Calculated properties

ZrSi$_2$O$_6$ (No. 5) by DFT (PBEsol) (remark: doubtful: it includes the strain energy of another functional's geometry) -> formation enthalpy -2.92 eV/atom
InB3N4 (P-6m2) by DFT (r2SCAN) -> hole conductivity effective mass (directional harmonic mean) 0.295 m_0
Cs$_4$HfSnCl$_{12}$ (No. 166) by PET-OMat-S (machine-learned potential) -> formation enthalpy -1.98 eV/atom
Zn$_2$Bi (No. 194) by PET-OMAD-S (machine-learned potential) -> elastic modulus C$_{11}$ -14.92 GPa, elastic modulus C$_{12}$ 136.5 GPa, elastic modulus C$_{13}$ 48.45 GPa, elastic modulus C$_{33}$ 96.89 GPa, elastic modulus C$_{44}$ -18.45 GPa